First-principles data

HSE06 on r²SCAN geometries predicts that Zn interstitial in a-GeO₂ (q = +1 e, Fermi level in mid-gap, arithmetic mean over the global-minimum sites of the cells) (remark: not checked against measurements; a learned potential made the glass; charge or spin leaves the guest in some cells; an electronic state is unsure) has a solution energy relative to a free Zn atom of -1.09 eV.
r²SCAN+rVV10 on rescaled r²SCAN geometries predicts that one N atom captured by the Hf monovacancy in hexagonal HfB₂ (#191) (nitrogen absorbed from gaseous N₂ at a site bordered by 2 B, counting the cost of creating the vacancy by moving one Hf to its elemental phase) (remark: not checked against measurements) has a solution energy E_sol excluding zero-point energy of 7.39 eV and a ΔE_sol (with r2SCAN ZPE correction) of 7.41 eV.
PBEsol on rescaled r²SCAN geometries gives an interstitial fluorine atom in tetragonal TiTaN₂ (#141) (F at its most stable position, relative to F₂ gas) (remark: not checked against measurements; the real crystal is probably full of vacancies, unlike this ideal one) a solution energy E_sol excluding zero-point energy of 2.14 eV and a ΔE_sol (with r2SCAN ZPE correction) of 2.19 eV.
r²SCAN+rVV10 on r²SCAN geometries gives an extra Rh atom in amorphous Ga2O3 (charge +1, Fermi level at mid-gap, mean over cells' lowest sites) (remark: not checked against measurements; a learned potential made the glass) a solution energy with bulk rhodium as the reference state of 0.61 eV and a solution energy relative to a free Rh atom of -5.18 eV.
DFT-r2SCAN predicts that rhodium-site copper in cubic RhAl (#221) (chemical-potential range limited by precipitation of the pure elements or by vacancies forming spontaneously, without other compounds as competing phases) (remark: not checked against measurements) has a solution energy of Cu under Rh-rich conditions, relative to bulk Cu of 1.95 eV and a solution energy of Cu under Al-rich conditions, relative to bulk Cu of 0.17 eV.
DFT-r2SCAN predicts that an interstitial Sn atom in porous organosilicate glass (SiCOH) with two methyls per three Si atoms (charge state 0, averaged over the lowest-energy site in each cell) (remark: not checked against measurements; the glass is a bond-switching model) has a solution energy with bulk tin as the reference state of 2.14 eV and a solution energy relative to a free Sn atom of -0.99 eV.
PBEsol on rescaled r²SCAN geometries gives one Ar atom captured by the Al monovacancy in cubic OsAl (#221) (7 Al and 4 Os around Ar, one Os relocated from its own site to the Al sublattice, vacancy creation counted, references Ar(g) and pure Al) (remark: not checked against measurements) a solution energy E_sol excluding zero-point energy of 8.86 eV and a ΔE_sol (with r2SCAN ZPE correction) of 8.90 eV.
DFT-r2SCAN gives an extra Au atom in amorphous ZrB2 (relaxed from the largest voids, mean over sites) (remark: not checked against measurements; a learned potential made the glass) a solution energy with bulk gold as the reference state of 0.91 eV.
r²SCAN+rVV10 on r²SCAN geometries predicts that an extra Pd atom in hydrogenated amorphous silicon nitride (SiN:H) with 20% H (charge +2, Fermi level at mid-gap, mean over cells' lowest sites) (remark: not checked against measurements; the glass is a bond-switching model; the guest binds to a flaw of the glass in some cells) has a solution energy with bulk palladium as the reference state of 3.48 eV and a solution energy relative to a free Pd atom of -0.96 eV.
PBEsol on r²SCAN geometries predicts that an extra Mo atom in amorphous Ta3N5 (charge +2, Fermi level at mid-gap, mean over cells' lowest sites) (remark: not checked against measurements; a learned potential made the glass) has a solution energy with bulk molybdenum as the reference state of -1.85 eV and a solution energy relative to a free Mo atom of -8.97 eV.
optB86b-vdW on r²SCAN geometries predicts that vanadium-site bismuth in hexagonal VN (#187) (remark: not checked against measurements) has a dissolution energy of Bi with elemental bulk Bi and V as reference states of 9.45 eV.
PBEsol on r²SCAN geometries gives aluminum-site copper in tetragonal Ru₂Al₃ (#139) (most favorable crystallographically distinct site, rich conditions limited only by the pure elements or spontaneous vacancies, no other intermetallics or compounds included) (remark: not checked against measurements) a solution energy of Cu under Ru-rich conditions, relative to bulk Cu of 0.54 eV and a solution energy of Cu under Al-rich conditions, relative to bulk Cu of 1.66 eV.